DFT-r2SCAN predicts that Ba$_{2}$RhAu [Amm2] has an E$_{form}$ of -0.5 eV/atom.
r2SCAN+rVV10 gives Ba$_{3}$Sb$_{4}$O [P2$_{1}$/c] a hole effective mass at 4 degrees from the direction perpendicular to the bc plane of 0.62 m0, an effective hole mass parallel to b of 0.72 m0 and a m$_{h}$ at 4° to [001] of 1.9 m0.